Crystal  Case  Method  Remark  Core-level C 1s binding-energy shift (relative to C bonded to 3 H and N in gaseous NMe3) [eV]  Initial-state part of the C 1s shift (relative to C bonded to 3 H and N in gaseous NMe3) [eV]  Final-state (screening) part of the C 1s shift (relative to C bonded to 3 H and N in gaseous NMe3) [eV]
dried amorphous SiO2, with strained, exposed Si and 1.4 free OH per nm²  C atom (bonded to 3 H and N; one of 3 alike) of intact adsorbed NMe3, coverage 0.69 per nm²  r²SCAN ΔSCF on r²SCAN+rVV10 geometries  not checked against measurements; one small patch, and a learned potential made the glass; the surface is metastable, as it has a lower form  1.10  1.90  -0.80